DFT results

| crystal | space group | system | functional | remark | result |
|---|---|---|---|---|---|
| TaMoS$_3$Te | #156 | neutral Ta monovacancy, relative to the pure elements, supercell of 24 atoms | optB88-vdW | doubtful: it includes the strain energy of another functional's geometry | ΔE$_f$ 5.27 eV |
| L10 NiZn | #123 | (110) surface, t$_{film}$ = 9.6 Å | LDA | - | surface energy 2.13 J/m² |